With r2SCAN meta-GGA, we obtain for PrOs4Sb12 (space group Im-3) a bulk modulus of 110 GPa.
With r2SCAN meta-GGA, we obtain for MnRhPtZn (space group F-43m) a bulk modulus of 188 GPa.
Calculations on Ba2Ca2BiSbN (space group I4mm) with r2SCAN+rVV10 yield a bulk modulus of 41 GPa.
With r2SCAN meta-GGA, we obtain for Sr2PtAuN (space group P4/mmm) a bulk modulus of 74 GPa.
With r2SCAN meta-GGA, we obtain for TmP (space group Fm-3m) a bulk modulus of 96 GPa.
With r2SCAN+rVV10, we obtain for CaLa2CoBi (space group P4/mmm) a bulk modulus of 51 GPa.
Calculations on Fe2VTe4 (space group C2/m) with r2SCAN meta-GGA yield a bulk modulus of 22 GPa.
Calculations on W2Mn3Si (space group P63/mmc) with r2SCAN meta-GGA yield a bulk modulus of 253 GPa.
Calculations on Li3AlMo2O6(AsO4)2 (space group P-1) with r2SCAN meta-GGA yield a bulk modulus of 86 GPa.
Calculations on Sc3Al3C2O5 (space group P63/mmc) with r2SCAN meta-GGA yield a bulk modulus of 195 GPa.
Calculations on LaTiO3 (space group R-3c) with r2SCAN+U yield a bulk modulus of 178 GPa.
With r2SCAN meta-GGA, we obtain for Y5As4Se (space group Immm) a bulk modulus of 82 GPa.
With r2SCAN meta-GGA, we obtain for LaRhCuP2 (space group I-4m2) a bulk modulus of 125 GPa.
Calculations on Ca2ScPt7Ge3 (space group I-4m2) with r2SCAN meta-GGA yield a bulk modulus of 140 GPa.
Calculations on Zr3Nb2Ge3 (space group P63/mcm) with r2SCAN meta-GGA yield a bulk modulus of 148 GPa.
Calculations on Zr6RhSb2 (space group P-62m) with r2SCAN meta-GGA yield a bulk modulus of 124 GPa.
Calculations on FeCo5 (space group C2/m) with r2SCAN meta-GGA yield a bulk modulus of 205 GPa.
Calculations on C16H10N2OS (space group P-1) with r2SCAN+rVV10 yield a bulk modulus of 13 GPa.
Calculations on Cs2ThCl6 (space group P-3m1) with r2SCAN+rVV10 yield a bulk modulus of 18 GPa.
Calculations on BaAg2GeSe2S2 (space group C2) with r2SCAN+rVV10 yield a bulk modulus of 42 GPa.
Calculations on Cu2HgSnTe3Se (space group Cm) with r2SCAN+rVV10 yield a bulk modulus of 54 GPa.
Calculations on Tl2MnGeTe4 (space group I-42m) with r2SCAN+rVV10 yield a bulk modulus of 28 GPa.
Calculations on PrFe2Si2 (space group I4/mmm) with r2SCAN meta-GGA yield a bulk modulus of 117 GPa.
With r2SCAN meta-GGA, we obtain for Sr2RhIrAl4 (space group Amm2) a bulk modulus of 63 GPa.